## YCr2AlO6 (R3), R3 site ordering, fraction of unlike pairs = 100%
DFT-HSE06 results
calculated band gap: 4.2 eV

## PbCuF4 (C2/m)
WC results
remark: doubtful: a missing or small moment may come from starting with too little spin, or none
calculated band gap: 0.0 eV

## spinel ZnTi2O4, biaxial ε∥ = -2%, (111) plane
GFN1-xTB (tight binding) results
calculated band gap: 0.0 eV

## Cs2LiYI6 (Fm-3m), -1% uniaxial strain parallel to [110]
B1WC results
calculated band gap: 4.0 eV

## rocksaline MgMoN2, sheared by +4.5% between the [11-20] and [0001] axes
DFT-HSE06 results
calculated band gap: 1.2 eV

## orthorhombic SiSe2 (Ibam), biaxial ε∥ = +1.5%, (001) plane
GLLB-SC results
calculated band gap: 3.4 eV
measured: unstrained SiSe2 (phase not stated): band gap 2.4 eV

## Ti2In3 (P4/m)
HISS results
calculated band gap: 0.0 eV

## SrO2 (Pnma)
DFT-HSE06 results
calculated band gap: 4.4 eV